Computed values

Compound, Symmetry, System, Functional, Calculated Eg^dir [eV]
K3Sb2Cl9, P321, "+3% biaxial strain in the (0001) plane, other dimensions held", HSE06@PBE, 3.577